First-principles data

Q: What does DD-r2SCANH with spin-orbit coupling give for ordered Cd0.75Zn0.25S (P-43m)?
A: The computed energy gap is 2.86 eV.

Task: estimate the r2SCAN result for Ba6Ga3O (Cmc21).
Answer: average volume per atom 40.4 Å³/atom

Q: What does r2SCAN, with independent particles give for Fe8Co2Ge (C2/m)?
A: The extinction coefficient k of the film at 193 nm is 1.69 and the index of refraction of the film at 193 nm is 1.43.

Task: estimate the r2SCAN+rVV10 result for V2Si2O7 (Fd-3m) (remark: the magnetic order is undecided).
Answer: largest atomic magnetic moment 1.56 μ_B, saturation magnetic polarisation Js 0.50 T and energy change from FM to the most stable non-FM ordering 0.0 meV per magnetic atom

Task: estimate the r2SCAN result for the Hf4CN(100) surface (I41md).
Answer: electron work function 3.55 eV

Task: estimate the r2SCAN result for the CaAgAs(201) surface (Pnma).
Answer: surface formation energy 0.89 J m⁻²

Q: What does r2SCAN give for HfNi2Si3 (I4/mmm)?
A: The G is 59 GPa and the E is 154 GPa.

Task: estimate the r2SCAN result for the (110) surface of La2InTe (Fm-3m).
Answer: surface formation energy 0.49 J m⁻²